Calculated properties

compound & symmetry & theory & E$_{f}$ [eV/atom] \\
\hline
rock salt SnP & No. 225 & PET-OMat-S (machine-learned potential) & 0.0 \\